wurtzite GaN [P63mc], Pb on Ga's site, charge -1, atom: Ga with 4 N at 1.89 to 1.97 Å, 3.3 Å from the defect by r2SCAN -> net Bader charge on Ga in the ground state 1.61 e, change in Ga Bader charge relative to the perfect crystal 0.00 e